According to DFT (r2SCAN), CaPd$_{3}$ (Pm$\bar{3}$m) has an occupation n_4d per Pd atom of 9.5 and a palladium 4d band centre (filled states only, Fermi level at zero) of -2.25 eV. According to DFT (r2SCAN), Tb$_{2}$RuGe$_{2}$ (C2/m) has a mean interband ε″ (800–2500 nm) of 27. According to r²SCAN+rVV10, SrLaBi (P4/nmm) has a formation enthalpy of -0.92 eV/atom. At the DFT (r2SCAN) level, Ba$_{2}$MgPt$_{2}$ (Ibam) shows a V/N of 30.0 A^3/atom.